Simulation summary

At the r²SCAN+D4 level, C14H6N6Se (space group P21) shows a total magnetic moment per atom of 0.00 μB/atom.